Q: What does r2SCAN give for In₄PAs₂Sb (P4̄m2, tetragonal)?
A: The E_f is -0.32 eV per atom.

Q: What does r2SCAN+rVV10 give for GaPbS (R3̄m, rhombohedral)?
A: The E_f is -0.39 eV per atom.

Task: estimate the SCAN+rVV10 result for Mg2Cd5Se7 (R3m) (remark: doubtful: it includes the strain energy of another functional's geometry).
Answer: E_f -0.88 eV per atom

Q: What does PBEsol give for Au₂AgZn (R3̄m, rhombohedral)?
A: The E_f is -0.10 eV per atom.

Q: What does HSE06 give for In₅AlN₅As (P3m1, trigonal) (remark: doubtful: it includes the strain energy of another functional's geometry)?
A: The E_f is -0.06 eV per atom.

Task: estimate the mBEEF result for HfZr3Zn2 (P4mm).
Answer: E_f -0.21 eV per atom

Task: estimate the PBEsol result for Au₃Zn (P4/mmm, tetragonal).
Answer: E_f -0.12 eV per atom

Q: What does PET-OMat-S (machine-learned potential) give for TaNbS2 (P-31m)?
A: The E_f is -0.80 eV per atom.

Task: estimate the MACE-MPA-0 (machine-learned potential) result for WPt₃ (Pm3̄m, cubic).
Answer: E_f -0.05 eV per atom

Q: What does HSE06 give for La4RuIrAg2 (Pm)?
A: The E_f is -0.47 eV per atom.

Task: estimate the LDA result for Tl₂AsBi (I4̄2d, tetragonal).
Answer: E_f 0.18 eV per atom

Q: What does HSE06 give for Au₅Tl (Cmmm, orthorhombic)?
A: The E_f is 0.05 eV per atom.